Calculated properties

Q: What does GGA-PBEsol give for rock-salt BiLu (space group Fm-3m, No. 225) (-0.8% uniaxial strain parallel to [111])?
A: The volume is 28.7 Å³/atom.